First-principles data

HSE06 hybrid DFT gives tetragonal ZnSnSb₂(100) on tetragonal CuInTe₂(001), coincidence cell 2 (remark: not checked against measurements) a VBM of the film relative to the substrate of 0.03 eV and a CBM of the film relative to the substrate of -0.44 eV.
r2SCAN+rVV10 with HSE06 band edges gives rhombohedral Bi₂Te₂Se(0001) on cubic MgSe(100) (remark: this method missed its lab check) a VBM of the film relative to the substrate of -0.16 eV and a CBM of the film relative to the substrate of -2.46 eV.
r2SCAN+rVV10 with HSE06 band edges gives tetragonal Bi₂OS₂(001) on tetragonal BaSrTi₂O₆(110) [perovskite (100)] a VBM of the film relative to the substrate of 1.88 eV and a CBM of the film relative to the substrate of -0.76 eV.
r2SCAN+rVV10 with HSE06 band edges gives orthorhombic LaYO₃(001) on monoclinic BiSe₂(100) a VBM of the film relative to the substrate of -2.01 eV and a CBM of the film relative to the substrate of 3.58 eV.
r2SCAN+rVV10 with dielectric-dependent hybrid r2SCAN band edges predicts that tetragonal MgGeP₂(101) on tetragonal CuAlSe₂(101), coincidence cell 2 (remark: this method missed its lab check) has a VBM of the film relative to the substrate of -0.13 eV.
r2SCAN+rVV10 with HSE06 band edges gives Fd-3m C(100) on Amm2 BaTiO3(100) a VBM of the film relative to the substrate of 2.48 eV and a CBM of the film relative to the substrate of 4.27 eV.
r2SCAN+rVV10 with HSE06 band edges predicts that hexagonal Sr₃GaN₃(0001) on hexagonal ZnS(0001)A [4H polytype] has a VBM of the film relative to the substrate of -0.30 eV and a CBM of the film relative to the substrate of -2.33 eV.
r2SCAN+rVV10 with HSE06 band edges predicts that cubic C(110) on rhombohedral B₆P(101̄1) (remark: this method missed its lab check) has a VBM of the film relative to the substrate of 0.74 eV.
r2SCAN+rVV10 with HSE06 band edges predicts that tetragonal BaTiO₃(210) on orthorhombic SnS(100) has a VBM of the film relative to the substrate of -2.59 eV and a CBM of the film relative to the substrate of -0.44 eV.
r2SCAN+rVV10 with HSE06 band edges gives orthorhombic MgB₄(101) on rhombohedral GeTe(112̄0) (remark: this method missed its lab check) a VBM of the film relative to the substrate of 0.26 eV.
r2SCAN+rVV10 predicts that tetragonal CdSnP₂(101) on tetragonal AgAlSe₂(101) (remark: this method missed its lab check) has a VBM of the film relative to the substrate of 0.26 eV and a CBM of the film relative to the substrate of -0.68 eV.
r2SCAN+rVV10 with HSE06 band edges predicts that cubic GeTe(100) on rhombohedral ZrCl₂(0001) (remark: this method missed its lab check) has a VBM of the film relative to the substrate of 0.25 eV and a CBM of the film relative to the substrate of -0.85 eV.
r2SCAN+rVV10 with HSE06 band edges gives cubic PbTiO₃(110) on cubic BeS(110) a VBM of the film relative to the substrate of -0.60 eV and a CBM of the film relative to the substrate of -1.99 eV.
r2SCAN+rVV10 with HSE06 band edges predicts that cubic ZnGa₂O₄(100) on cubic NdN(100) (remark: 4f levels left out; this method missed its lab check) has a VBM of the film relative to the substrate of -2.64 eV and a CBM of the film relative to the substrate of 1.25 eV.
r2SCAN+rVV10 with dielectric-dependent hybrid r2SCAN band edges predicts that tetragonal AgInS₂(101) on tetragonal CdGeAs₂(101), coincidence cell 2 (remark: this method missed its lab check) has a VBM of the film relative to the substrate of -0.66 eV and a CBM of the film relative to the substrate of 0.64 eV.
r2SCAN+rVV10 with HSE06 band edges predicts that P63mc GaN(0001)A on P63/mmc WS2(0001) has a VBM of the film relative to the substrate of -0.32 eV and a CBM of the film relative to the substrate of 1.38 eV.
r2SCAN+rVV10 with HSE06 band edges gives orthorhombic KO(111) on trigonal SiO₂(101̄0) a VBM of the film relative to the substrate of 6.15 eV and a CBM of the film relative to the substrate of 2.50 eV.
r2SCAN+rVV10 with HSE06 band edges gives Pnma Sr2Ge(001) on C2/m As2Te3(100) (remark: this method missed its lab check) a VBM of the film relative to the substrate of 0.48 eV.
r2SCAN+rVV10 with HSE06 band edges gives Pnna BiTaO4(010) on Pnna BiNbO4(010) (remark: this method missed its lab check) a VBM of the film relative to the substrate of 0.04 eV.
r2SCAN+rVV10 with HSE06 band edges predicts that orthorhombic SrSnO₃(010) on cubic C(100) has a VBM of the film relative to the substrate of -1.46 eV and a CBM of the film relative to the substrate of -3.19 eV.
HSE06 hybrid DFT predicts that cubic InSb(100) on tetragonal ZnSnSb₂(100), coincidence cell 3 (remark: not checked against measurements) has a VBM of the film relative to the substrate of -0.07 eV and a CBM of the film relative to the substrate of -0.35 eV.
r2SCAN+rVV10 with HSE06 band edges gives Fd-3m C(110) on Pnma YF3(010) a VBM of the film relative to the substrate of 3.97 eV and a CBM of the film relative to the substrate of -1.03 eV.
HSE06 hybrid DFT predicts that I-42d CdSnP2(100) on I-42d MgGeAs2(001), fit 3 (remark: not checked against measurements) has a VBM of the film relative to the substrate of -0.14 eV.
r2SCAN+rVV10 with HSE06 band edges gives tetragonal Ba₂ZnN₂(001) on orthorhombic ZnSb(010) a VBM of the film relative to the substrate of 0.19 eV and a CBM of the film relative to the substrate of 0.80 eV.
r2SCAN+rVV10 with HSE06 band edges predicts that Fd-3m C(110) on P-4m2 CdZnTe2(100) [zincblende (110)] (remark: this method missed its lab check) has a VBM of the film relative to the substrate of -0.33 eV.
r2SCAN+rVV10 with HSE06 band edges predicts that orthorhombic YCuS₂(001) on rhombohedral Bi₂Te₃(0001) has a VBM of the film relative to the substrate of -0.48 eV and a CBM of the film relative to the substrate of 2.08 eV.
r2SCAN+rVV10 with HSE06 band edges gives tetragonal AgInSe₂(110) on rhombohedral Sb₂TeSe₂(0001) (remark: this method missed its lab check) a VBM of the film relative to the substrate of -0.68 eV and a CBM of the film relative to the substrate of -0.13 eV.
r2SCAN+rVV10 with HSE06 band edges gives monoclinic ZnAs₂(100) on cubic Sr₃BiN(110) (remark: this method missed its lab check) a VBM of the film relative to the substrate of -0.62 eV.
r2SCAN+rVV10 with HSE06 band edges predicts that orthorhombic ZnSb(010) on tetragonal BaCu₂O₂(112) has a VBM of the film relative to the substrate of 1.58 eV and a CBM of the film relative to the substrate of -0.43 eV.
r2SCAN+rVV10 with HSE06 band edges gives rhombohedral Sb₂TeSe₂(0001) on cubic ZnTe(110) (remark: this method missed its lab check) a VBM of the film relative to the substrate of 0.49 eV.
r2SCAN+rVV10 with HSE06 band edges predicts that tetragonal LaOBr(001) on hexagonal CaAgP(101̄0) has a VBM of the film relative to the substrate of -4.25 eV and a CBM of the film relative to the substrate of 0.64 eV.
HSE06 hybrid DFT gives tetragonal AgGaSe₂(101) on tetragonal MgGeP₂(101), coincidence cell 2 (remark: this method missed its lab check) a VBM of the film relative to the substrate of 0.20 eV.